First-principles data

According to r²SCAN+rVV10, the neutral P vacancy (V_P) in As3 P1 Sn2 Zn2 (space group C2, no. 5) (P-rich regime) has a formation energy E_f of 2.07 eV.
At the r2SCAN meta-GGA level, a neutral O vacancy in LaZnSbO (space group P4/nmm) (O-rich) shows a formation energy E_f of 6.05 eV.
According to r2SCAN meta-GGA, the neutral Cu vacancy (V_Cu) in Cu3 O19 Ta7 (space group P63/m, no. 176) (Cu-rich regime) has a formation energy E_f of -0.15 eV.
According to r²SCAN+rVV10, the neutral Ba vacancy (V_Ba) in Ba1 S2 Sn1 (space group P21/c, no. 14) (Ba-rich regime) has a formation energy E_f of 6.32 eV.
According to r2SCAN meta-GGA, the neutral Fe vacancy (V_Fe) in Fe1 Ni3 (space group Pmmn, no. 59) (Fe-rich regime) has a formation energy E_f of 2.30 eV.
At the r2SCAN meta-GGA level, the neutral Hf vacancy (V_Hf) in Ca2 Hf1 O4 (space group Pbam, no. 55) (Hf-rich regime) shows a formation energy E_f of 16.37 eV.
At the r²SCAN+rVV10 level, the neutral Te vacancy (V_Te) in Ba1 P1 Te3 (space group P21/c, no. 14) (4e site (0.14, 0.2, 0.96), under Te-rich conditions) shows a formation energy E_f of 0.66 eV.
According to r2SCAN meta-GGA, a neutral Sc vacancy in Sc2SnO2 (space group I4/mmm) (Sc-rich) has a formation energy E_f of 6.21 eV.
At the r2SCAN meta-GGA level, a neutral Ti vacancy in C54 TiSi2 (space group Fddd) (Ti-rich) shows a formation energy E_f of 4.02 eV.
At the r²SCAN+rVV10 level, the neutral Ga vacancy (V_Ga) in beta-GaS (Ga-rich regime) shows a formation energy E_f of 3.33 eV.
At the r2SCAN meta-GGA level, the neutral Ti vacancy (V_Ti) in CCTO (CaCu3Ti4O12) (Ti-rich regime) shows a formation energy E_f of 12.68 eV.
According to r2SCAN meta-GGA, a neutral Nb vacancy in Nb3Al2N (space group P4132) (Nb-rich) has a formation energy E_f of 2.95 eV.
At the r2SCAN meta-GGA level, the neutral N vacancy (V_N) in zinc-blende GaN (N-rich regime) shows a formation energy E_f of 3.80 eV.
At the r2SCAN meta-GGA level, the neutral Ta vacancy (V_Ta) in Rh2 Ta1 (space group Pnma, no. 62) (Ta-rich regime) shows a formation energy E_f of 3.27 eV.
At the r2SCAN meta-GGA level, a neutral Ni vacancy in Fe7Ni (space group Im-3m) (Ni-rich) shows a formation energy E_f of 2.38 eV.
According to r²SCAN+rVV10, a neutral Ba vacancy in Ba2US6 (space group P42/nmc) (Ba-rich) has a formation energy E_f of 5.50 eV.